Calculated properties

With r2SCAN+rVV10, we obtain for LaPdSb2 in P4/nmm a Sb 5s electron count per atom (filled states) of 1.6, a centroid of the occupied Sb 5s PDOS (E_F = 0) of -9.36 eV, a Sb 5p electron count per atom (filled states) of 3.4 and a centroid of the occupied Sb 5p PDOS (E_F = 0) of -2.74 eV.
With r2SCAN, we obtain for La2Mg6In3 in P-62m an In 5p electron count per atom (filled states) of 3.2 and a centroid of the occupied In 5p PDOS (E_F = 0) of -1.63 eV.
Calculations on monoclinic C3Ta2Ti2 in C2/m with r2SCAN yield an average QTAIM charge of Ti of 1.48 e, an average QTAIM charge of Ta of 1.59 e and an average QTAIM charge of C of -2.05 e.
Calculations on hexagonal AlHfPd in P-62m with r2SCAN yield a volume-specific absorption cross-section σ_abs/V of a small sphere in H₂O (400–700 nm) of 13 μm²/μm³ and a volume-specific absorption cross-section σ_abs/V of a small sphere in H₂O (700–1350 nm) of 3.8 μm²/μm³.
Calculations on Mg5Rh2Ir in I4/mmm with r2SCAN yield a heat of formation of -0.4 eV/atom.
With r2SCAN+rVV10, we obtain for tetragonal In2PSb in I-42d a bandgap pressure coefficient α_P of 106 meV/GPa, a calculated band-gap deformation potential dE_g/d ln V of -6.03 eV, a calculated direct band gap deformation potential ∂E_g,dir/∂ln V of -6.03 eV and a bulk modulus B of 57.0 GPa.
With r2SCAN, we obtain for trigonal Al2Cr4Se9 in P-3c1 a V/N of 20 Å3/atom.
With r2SCAN, we obtain for tetragonal Ag3InSr2Zn4 in P-4m2 a Drude plasma frequency of 5.06 eV, a root-mean-square Fermi velocity of 6.42 ×10⁵ m/s, a figure of merit ρ_0λ of 13.6 ×10⁻¹⁶ Ω m², a lowest free-carrier plasma energy of 4.12 eV, a maximum Drude plasma frequency of 5.47 eV and a product of resistivity and electron mean free path along the most favourable axis of 11.5 ×10⁻¹⁶ Ω m².
Calculations on trigonal Br6CdFe2I2 in P-3 with r2SCAN+U+rVV10 yield a heat of formation of -0.6 eV/atom.
Calculations on rhombohedral Cs3F8MgRb3 in R-3m with r2SCAN yield a heat of formation of -3.0 eV/atom.
With r2SCAN, we obtain for tetragonal Al2Cu3Mg in P4/mmm a width of the energy range where the principal components of Re ε differ in sign of 0.00 eV and an absorptive part ε_2 of the interband dielectric function averaged from 800 to 2500 nm of 32.
Calculations on triclinic C20H14ClNO3 in P-1 with r2SCAN+rVV10 yield a hole effective mass at 9° from [1−10] of 4.2 m0 and a hole effective mass at 24° from [110] of 18 m0.